Benchmark for MgCO3 (R-3c)

### Lattice thermal conductivity at 300 K
| source | value | notes |
|---|---|---|
| expt. | 5.84 W/(m K) | thermal conductivity, magnesite, 293 K |
| Boltzmann equation in PET-OMat, on a structure that the potential relaxed and DFT didn't, by the Boltzmann equation in a learned potential | 14.77 W/(m K) | calculated |